Simulation summary

At the r²SCAN level, FeIr4Ni2Pd in Pm shows an electronic density of states near the Fermi level (within about 0.2 eV) of 1.076 states/eV per atom, a spin polarization P close to the Fermi level of -13.13 % and a max. atomic spin moment m_s of 3.183 μ_B.